Simulation summary

At the HSE06 level, a neutral missing vanadium atom in monoclinic BaV2O6 (barium metavanadate) (C2/m, monoclinic) (27-atom cell) (remark: doubtful) shows a calculated widest gap near the Fermi level of 1.936 eV.